First-principles data

Within hybrid DFT (HSE06), Cu₂ZnSnSeTe₃ (No. 8) is found to have a heat of formation of -0.39 eV/atom.